First-principles data

1. ScIn2AlN4 (R-3m), at 2 GPa: DFT (r2SCAN) cell length a 3.164 angstrom, lattice parameter c 30.95 angstrom, crystal density 6.641 g cm⁻³, average nearest-neighbour interatomic distance 2.204 angstrom, shortest bond length from In to its first coordination sphere 2.289 angstrom, longest In–neighbour distance in the first coordination sphere 2.313 angstrom
2. B1 KF: hybrid DFT (HSE06) cell length a 5.370 angstrom, crystal density 2.492 g cm⁻³, average nearest-neighbour interatomic distance 2.685 angstrom, mean nearest-neighbour (NN) distance of potassium for a coordination number of 6 2.685 angstrom; vs lab value: a = 5.35 Å (rock-salt, 298 K), density = 2.49 g/cm³ (initial density of shock specimen)
3. monoclinic ZnGePAs (#9): DFT (LDA) volume 20.4 Å^3/atom
4. SiC (P3m1), +1.5% biaxial strain in the (11-20) plane: PET-OMAD-S (machine-learned potential) minimum optical phonon frequency ω_min at the Γ point (imaginary modes negative) 159.8 cm^-1
5. tetragonal CoRu3Sn8 (#89): MACE-MPA-0 (machine-learned potential) (remark: without LO-TO splitting) highest optical phonon frequency at Γ 177 cm^-1
6. trigonal Ga3P2As (#156), -1.5% equibiaxial strain in (0001): GW (G0W0 from PBE) calculated VBM–CBM gap 1.69 eV
7. wolframite-type NiMoO4 (P2/c), -2.4% uniaxial strain along [100]: PBEsol+DMFT (remark: not the ground state) largest paramagnetic-state d-shell local moment at long times 1.831 μB, maximum equal-time d-shell moment 1.883 μB
8. monoclinic V2Au (#12), uniaxially strained by -2.4% along [001]: hybrid DFT (HSE06) calculated VBM–CBM gap 0.00 eV